First-principles data

## Al3AuMg2 in R-3m, No. 166
DFT-PBEsol results
density of electronic states g(E) within roughly 0.2 eV on either side of the Fermi level: 0.403 states/eV per atom
unscreened plasma energy averaged over polarisation directions: 7.304 eV
ab-plane unscreened plasma frequency: 7.498 eV
c-axis unscreened plasma energy: 6.901 eV
direction-averaged ρλ: 9.185 10⁻¹⁶ Ω m²
resistivity–mean free path product in the basal plane: 8.629 10⁻¹⁶ Ω m²

## GeSbScSe in P3m1, No. 156
r2SCAN+D3(BJ) results
effective mass of electrons: 1.29 mₑ

## B4ScY in P6/mmm, No. 191
HSE12 results
remark: without LO-TO splitting
highest Γ-point phonon frequency: 784 cm^-1

## CuPbSc in F-43m, No. 216, on the lattice of ScAuPb
DFT-PBEsol results
computed energy gap: 0.0 eV

## Ru2Ga3 in I4/mmm
DFT-HSE06 results
density of electronic states g(E) within roughly 0.2 eV on either side of the Fermi level: 0.259 states/eV per atom

## infinite-layer CaCuO2, +3% biaxial strain in the (100) plane, other dimensions held
DFT-HSE06 results
density of electronic states g(E) within roughly 0.2 eV on either side of the Fermi level: 0.144 states/eV per atom
strain energy per atom: 16.42 meV/atom
⟨σ∥⟩ (tension positive): 6.917 GPa

## beta-YDS
DFT (LDA) results
computed energy gap: 4.8 eV

## NbO8P2Pb in C2/m, No. 12, on the lattice of BaNbP2O8
DFT-PBEsol results
remark: without LO-TO splitting
highest Γ-point phonon frequency: 1124 cm^-1

## BaMgSe3Zn in Cmcm, No. 63
DFT-r2SCAN results
mean atomic volume: 25 Å³ per atom

## IrCu in I41/amd
DFT-PBEsol results
incompressibility: 271 GPa

## C5Si4Ti in I-4m2, No. 119
DFT-r2SCAN results
mean atomic volume: 11 Å³ per atom

## CaCdCu4O6 in Pmm2, No. 25, -1.5% biaxial strain in the (100) plane
r2SCAN+SOC results
mean atomic volume: 12 Å³ per atom